Calculated properties

cubic ZrN (zirconium(III) nitride) (space group Fm3̄m), unsupported (110) film with a thickness of 0.65 nm, made, 4 monolayers, 300 K, transport along [11̄0]
functional: DFT-r2SCAN
remark: not checked against measurements; magnetic here, unlike the bulk, perhaps spuriously; functionals differ widely on its moments
Sharvin conductance per unit width: 6.53 G₀/nm
area-normalized ballistic conductance: 0.781 ×10¹⁵ S/m²
ballistic conductance per unit area relative to bulk: 0.692
electrical conductivity normalized to the bulk value for the same constant relaxation time: 0.375
relative contribution of the majority spin channel to the total ballistic conductance: 63 %

atomic Mo adsorbed on Si-terminated tetragonal MoSi2(112) precovered with 12.1 F per nm², 1.24 nm² cell
functional: rev-vdW-DF2
remark: the surface itself rearranges; an adsorbed atom has sunk below the surface; may include a further rebuilding of the surface
shortest Mo-Mo bond length at the adsorbate/surface interface: 2.45 Å
shortest Mo–Si bond length between adsorbate and surface: 2.51 Å